| crystal | space group | system | theory | volume [Å³/atom] |
|---|---|---|---|---|
| CSi7 | Amm2 | - | GFN1-xTB (tight binding) | 19.1 |
| tetragonal ordered Zr₀.₇₅Ti₀.₂₅O₂ | I-42m | +1% biaxial strain in the (110) plane | rigid-ion Morse (force field) | 11.3 |
| cubic ordered Mg₀.₂₅Hg₀.₂₅Zn₀.₅ | Fm-3m | - | PBE | 17.6 |
| rhombohedral Li₂O₆SbTa | R-3 | - | PBEsol | 10.6 |